When NaLi$_{2}$BeAlS$_{4}$ [C2/m, no. 12] is calculated with r2SCANh, the heat of formation is -1.4 eV/atom. When Rb$_{3}$CuC$_{4}$ [R-3m, no. 166] is calculated with DFT-HSE06, the calculated minimum direct band gap is 4.15 eV, the density is 2.79 g/cm³ and the energy above the convex hull of competing phases is 322 meV/atom. We ran DFT-PBE on Li4MgSi [P6/mmm] and found that its volume is 16 Å³/atom. We ran DFT-r2SCAN on GdAuAl$_{3}$ [P4/nmm, no. 129] (remark: the magnetic order is undecided) and found that its maximum on-site magnetic moment is 7.13 μB, its net magnetization is 0.85 T, its abs((N_↑ − N_↓)/(N_↑ + N_↓)) at E$_{F}$ is 11 % and its lowest energy among non-FM spin configurations, referenced to FM is 1 meV per magnetic atom. We ran r2SCAN+rVV10 on KH2AsO4 [Fdd2] and found that its heat of formation is -1.5 eV/atom. Experimentally, KH2AsO4 (I-42d) has a formation enthalpy of -271.2 kcal/mol (298 K). We ran r2SCAN+rVV10 on FeNbTe$_{2}$ [P3m1, no. 156] and found that its maximum on-site magnetic moment is 1.85 μB, its net magnetization is 0.00 T, its abs((N_↑ − N_↓)/(N_↑ + N_↓)) at E$_{F}$ is 0.0 % and its lowest energy among non-FM spin configurations, referenced to FM is -33 meV per magnetic atom. When GdAgAu [Imm2, no. 44] is calculated with DFT-r2SCAN, the bulk modulus B$_{0}$ is 87 GPa. We ran r2SCAN+rVV10 on TaO$_{2}$Cl$_{2}$ [P-1, no. 2] and found that its volume is 18 Å³/atom.